Calculated properties

| compound | space group | system | method | density of states within about 0.2 eV of the Fermi level [states/eV per atom] |
|---|---|---|---|---|
| barium cuprate (10-10) | P3121 | 11.4 Å slab | r²SCAN+rVV10 | 0.445 |